{"compound": "amorphous Y2O3/GaN insulator-semiconductor interface", "method": "r2SCAN", "remark": "a learned potential made the glass", "insulator mass density ρ [g/cm3]": 5.00, "ion-clamped dielectric constant of the insulator": 3.81}